Ca₂Ni₃Si₂ (Pmma) was studied in DFT-r2SCAN, where its CIE 1976 lightness equals 78, its redness (a*) equals 3, its b* equals 4 and its C* equals 5.

MgAu₆Sn (P4/mmm) was studied in DFT-r2SCAN, where its CIE 1976 lightness equals 87, its redness (a*) equals 4, its b* equals 7 and its C* equals 8.

Within DFT-r2SCAN, Ba₇Ru₄O₁₅Br₂ (R3̄m) is found to have a CIE 1976 lightness of 45, a redness (a*) of -5, a b* of -6 and a C* of 7.

Fe5CoRh2 (I4/mmm) was studied in DFT-r2SCAN, where its CIE 1976 lightness equals 79, its redness (a*) equals -1, its b* equals -2 and its C* equals 2.

Within DFT-r2SCAN, Ca₂RhGe₂ (C2/m) is found to have a CIE 1976 lightness of 73, a redness (a*) of 0.00, a b* of 1 and a C* of 1.

Ca₂Pd₃Ga₄ (Cmce) was studied in DFT-r2SCAN, where its CIE 1976 lightness equals 84, its redness (a*) equals 1, its b* equals 9 and its C* equals 9.

Within DFT-r2SCAN, CeNi₄Si (Cmmm) is found to have a CIE 1976 lightness of 82, a redness (a*) of 1, a b* of 7 and a C* of 7.

Within DFT-r2SCAN, YMg3Zn8 (P3m1) is found to have a CIE 1976 lightness of 87, a redness (a*) of 0.00, a b* of 0.00 and a C* of 0.00.